Simulation summary

Task: estimate the DFT (LDA) result for a neutral Te-on-Se antisite (Te_Se) in a sheet of Bi2SeTe2 (-1% equibiaxial in-plane strain on a 35-atom cell, with the pure elements as reservoirs) (remark: doubtful: it includes the strain energy of another functional's geometry).
Answer: formation energy 0.58 eV